DFT results

compound  case  functional  remark  result
InGaZnO4 in a low-density amorphous state at 5.24 g/cm³  O atom (neighbours Ga at 1.85 Å (which has 4 O), Zn at 1.93 Å (4 O), In at 2.17 Å (6 O); 3.27 Å from the defect) at an O vacancy (charge 0; the missing O was bonded to 1 Ga and 2 Zn; nearest metals Ga at 1.6 Å, Zn at 1.7 Å, Zn at 2.1 Å, Zn at 2.9 Å and Ga at 3.0 Å), spectral broadening 1 eV, measured ZnO peak used as the energy calibration standard  LAK with a full core hole on r²SCAN geometries  not checked against measurements; a learned potential made the glass; includes a lasting rearrangement of the glass  absolute height of the 1st of 4 peaks in the oxygen K-edge absorption spectrum 0.84 Mb; X-ray absorption cross-section σ at the 2nd of 4 O K-edge peaks 1.01 Mb; σ_abs at the 3rd of 4 O K-edge peaks 0.37 Mb; O K-edge XAS peak cross-section (peak 4 of 4) 0.39 Mb
amorphous HfO2/monolayer MoS2 stack  O atom (bonded to 5 Hf at 2.13 to 2.79 Å; 2.3 Å from the defect's centre; 6.1 Å into the amorphous HfO2 from the other interface) at an O vacancy (charge +2; 6.1 Å into the amorphous HfO2 from the interface) in a stack  PBEsol ΔSCF on HSE06+D3(BJ) geometries  atoms' shifts narrowly missed their lab check; one small model of the interface; includes a wider rearrangement of the stack  O 1s XPS peak shift toward higher binding energy from the average position inside the amorphous HfO2 before the defect is introduced 0.41 eV; initial-state (IS) core-level shift ΔEIS of O 1s, with the mean binding energy inside the defect-free amorphous HfO2 taken as zero 0.58 eV; core-hole relaxation contribution to the O 1s chemical shift vs. the defect-free a-HfO2 interior average -0.17 eV
amorphous Al2O3 on amorphous InGaZnO4  O atom (bonded to 1 Al at 1.79 Å, 1 Ga at 1.80 Å and 1 In at 2.23 Å; 2.4 Å from the defect's centre; 0.4 Å into the amorphous InGaZnO4 from the interface) at an O vacancy (charge +2; 0.2 Å into the amorphous InGaZnO4 from the interface) in a stack  r²SCAN ΔSCF on HSE06 geometries  atoms' shifts narrowly missed their lab check; one small model of the interface; includes a wider rearrangement of the stack; not converged with the cell's size  O 1s XPS peak shift toward higher binding energy from the average position inside the amorphous InGaZnO4 before the defect is introduced 0.87 eV
reaction Ni(CH2CHCH2)(Cp)* → Ni(CH2CCH2)(Cp)* + H* on Si-terminated NiSi2(111) precovered with 15.6 Ni per nm²  simulation cell of 1.15 nm² in the surface plane  r²SCAN+rVV10//rev-vdW-DF2  the same calculation in rev-vdW-DF2 missed its lab check on clean surfaces' barriers; it binds differently on the clean surface; the clean surface's value is doubtful  change in apparent activation energy relative to the clean surface, both measured from the gas phase -0.83 eV